DFT results

crystal, system, theory, remark, result
short-circuited TiN(111)/Hf0.5Zr0.5O2(001)/TiN(111) capacitor with a polar Pca2_1 film and Ti-terminated electrodes, "8 cation planes thick, ordered alloy, rock-salt TiN strained to fit the film, single domain, polarization counted from cubic fluorite, with Si in place of all the outermost cations at its top interface, polarized toward the top interface, planes counted from the interface that the polarization points away from", r2SCAN+rVV10, not checked against measurements; an interface reacted, electronic density of states D(EF) in cation layer 7 0.041 per eV per cation; electronic density of states D(EF) in cation layer 8 0.037 per eV per cation
a shorted capacitor of wurtzite Al0.86B0.14N (0001) between W-ended WN(0001) electrodes, "8 cation planes thick, ordered alloy with zigzag chains of the rarer cation, NiAs-type WN strained to fit the film, single domain, planes counted from the interface that the polarization points away from", r2SCAN+rVV10, not checked against measurements; the electrode is strained by up to 5.5%; an interface reacted, electronic density of states D(EF) in cation layer 7 0.0048 per eV per cation; electronic density of states D(EF) in cation layer 8 0.022 per eV per cation
tetragonal P4mm PbTiO3(001) ferroelectric capacitor with Cu(001) electrodes under short-circuit boundary conditions, "17 cation planes thick, ending in TiO2, fcc Cu strained to fit the film, abrupt single-domain model, planes counted from the interface that the polarization points away from", r2SCAN+rVV10, not checked against measurements; the electrode is strained by up to 8.7%, electronic density of states D(EF) in cation layer 7 0.00033 per eV per cation; electronic density of states D(EF) in cation layer 8 0.00024 per eV per cation; electronic density of states D(EF) in cation layer 9 0.017 per eV per cation; electronic density of states D(EF) in cation layer 10 0.0015 per eV per cation; electronic density of states D(EF) in cation layer 11 0.18 per eV per cation; electronic density of states D(EF) in cation layer 12 0.0040 per eV per cation
tetragonal KNbO3(001) film (space group P4mm) between two short-circuited SrO-terminated SrNbO3(001) electrodes, "17 cation planes thick, ending in NbO2, cubic perovskite SrNbO3 strained to fit the film, started as one domain, polarity named as it started, planes counted from the interface that the polarization points away from", r2SCAN+rVV10, "not checked against measurements; the film split into two opposed domains, so its polarization and field are only means", electronic density of states D(EF) in cation layer 7 0.48 per eV per cation; electronic density of states D(EF) in cation layer 8 0.0080 per eV per cation; electronic density of states D(EF) in cation layer 9 0.76 per eV per cation; electronic density of states D(EF) in cation layer 10 0.011 per eV per cation; electronic density of states D(EF) in cation layer 11 0.97 per eV per cation; electronic density of states D(EF) in cation layer 12 0.012 per eV per cation
"shorted Al0.86Sc0.14N thin-film capacitor (wurtzite structure, (0001) orientation) with WN(0001) electrodes terminated by nitrogen", "8 cation planes thick, ordered alloy with zigzag chains of the rarer cation, NiAs-type WN strained to fit the film, abrupt single-domain model, planes counted from the interface that the polarization points away from", r2SCAN+rVV10, not checked against measurements; an electrode reconstructed, electronic density of states D(EF) in cation layer 7 0.0017 per eV per cation; electronic density of states D(EF) in cation layer 8 0.0028 per eV per cation
W(110)/w-Al0.67Sc0.33N(0001)/W(110) capacitor in short circuit, "8 cation planes thick, ordered alloy with zigzag chains of the rarer cation, bcc W strained to fit the film, abrupt single-domain model, with 2/3 N added for each outermost cation at its top interface, polarized away from the top interface, planes counted from the interface that the polarization points away from", r2SCAN+rVV10, not checked against measurements; an electrode reconstructed, electronic density of states D(EF) in cation layer 7 0.0097 per eV per cation; electronic density of states D(EF) in cation layer 8 0.043 per eV per cation
a shorted capacitor of tetragonal (P4mm) PbZr0.5Ti0.5O3 (001) between TiC(001) electrodes, "16 cation planes thick, ending in (Zr,Ti)O2 below and PbO above, ordered alloy, rock-salt TiC strained to fit the film, abrupt single-domain model, polarized away from the top interface, planes counted from the interface that the polarization points away from", r2SCAN+rVV10, not checked against measurements; the electrode is strained by up to 7.7%, electronic density of states D(EF) in cation layer 7 7.9e-07 per eV per cation; electronic density of states D(EF) in cation layer 8 1.2e-06 per eV per cation; electronic density of states D(EF) in cation layer 9 4.1e-06 per eV per cation; electronic density of states D(EF) in cation layer 10 2e-05 per eV per cation; electronic density of states D(EF) in cation layer 11 5.5e-05 per eV per cation; electronic density of states D(EF) in cation layer 12 0.00033 per eV per cation
tetragonal P4mm BaTiO3(001) ferroelectric capacitor with Pt(001) electrodes under short-circuit boundary conditions, "17 cation planes thick, ending in TiO2, fcc Pt strained to fit the film, abrupt single-domain model, with Nb in place of all the outermost cations at its top interface, polarized toward the top interface, reached by spontaneous reversal from the opposite polarity, planes counted from the interface that the polarization points away from", r2SCAN+rVV10, not checked against measurements, electronic density of states D(EF) in cation layer 7 1.3e-05 per eV per cation; electronic density of states D(EF) in cation layer 8 1.6e-07 per eV per cation; electronic density of states D(EF) in cation layer 9 1.9e-06 per eV per cation; electronic density of states D(EF) in cation layer 10 3.6e-08 per eV per cation; electronic density of states D(EF) in cation layer 11 2.2e-05 per eV per cation; electronic density of states D(EF) in cation layer 12 5.2e-07 per eV per cation
KNbO3(001) thin-film capacitor (polar tetragonal P4mm phase) with VN(001) electrodes at zero bias (short circuit), "16 cation planes thick, ending in NbO2 below and KO above, rock-salt VN strained to fit the film, started as one domain, polarized away from the top interface, planes counted from the interface that the polarization points away from", r2SCAN+rVV10, not checked against measurements, electronic density of states D(EF) in cation layer 7 0.0034 per eV per cation; electronic density of states D(EF) in cation layer 8 0.20 per eV per cation; electronic density of states D(EF) in cation layer 9 0.0031 per eV per cation; electronic density of states D(EF) in cation layer 10 0.23 per eV per cation; electronic density of states D(EF) in cation layer 11 0.0039 per eV per cation; electronic density of states D(EF) in cation layer 12 0.33 per eV per cation
shorted metal-ferroelectric-metal structure of Pca2_1 HfO2(001) with W(110) as top and bottom electrodes, "8 cation planes thick, bcc W strained to fit the film, abrupt single-domain model, polarization counted from cubic fluorite, with 1/2 O added and 1/2 H added for each outermost cation at its top interface, polarized away from the top interface, planes counted from the interface that the polarization points away from", r2SCAN+rVV10, not checked against measurements, electronic density of states D(EF) in cation layer 7 0.0087 per eV per cation; electronic density of states D(EF) in cation layer 8 0.25 per eV per cation
shorted capacitor of wurtzite Al0.67Sc0.33N (0001) on Pt(111) and under Hf-ended HfN(111), "8 cation planes thick, ordered alloy with zigzag chains of the rarer cation, fcc Pt and rock-salt HfN strained to fit the film, abrupt single-domain model, polarized away from the top interface, planes counted from the interface that the polarization points away from", r2SCAN+rVV10, not checked against measurements, electronic density of states D(EF) in cation layer 7 0.0094 per eV per cation; electronic density of states D(EF) in cation layer 8 0.018 per eV per cation
"shorted Mo(110)/w-Al0.67Sc0.33N(0001)/W(110) stack, listed bottom/film/top", "8 cation planes thick, ordered alloy with zigzag chains of the rarer cation, bcc Mo and bcc W strained to fit the film, abrupt single-domain model, polarized away from the top interface, planes counted from the interface that the polarization points away from", r2SCAN+rVV10, not checked against measurements, electronic density of states D(EF) in cation layer 7 0.012 per eV per cation; electronic density of states D(EF) in cation layer 8 0.053 per eV per cation
Mo(110)/w-Al0.67Sc0.33N(0001)/Mo(110) capacitor in short circuit, "8 cation planes thick, ordered alloy with zigzag chains of the rarer cation, bcc Mo strained to fit the film, single domain, with 1/3 F added for each outermost cation at its top interface, polarized away from the top interface, planes counted from the interface that the polarization points away from", r2SCAN+rVV10, not checked against measurements; an interface reacted, electronic density of states D(EF) in cation layer 7 0.011 per eV per cation; electronic density of states D(EF) in cation layer 8 0.054 per eV per cation
shorted metal-ferroelectric-metal structure of Pca2_1 Hf0.5Zr0.5O2(001) with Pd(110) as top and bottom electrodes, "8 cation planes thick, ordered alloy, fcc Pd strained to fit the film, abrupt single-domain model, polarization counted from cubic fluorite, polarized from bottom to top, with one O moved from the film's outermost layer into the electrode at the top interface, one per 79 Å², neutral cell, planes counted from the interface that the polarization points away from", r2SCAN+rVV10, not checked against measurements; an electrode reconstructed; the defect may be spread over several sites, electronic density of states D(EF) in cation layer 7 0.0040 per eV per cation; electronic density of states D(EF) in cation layer 8 0.061 per eV per cation